## CsLiGa$_{2}$I$_{8}$ [R$\bar{3}$]
r2SCAN+rVV10 results
ΔH$_{f}$: -0.94 eV per atom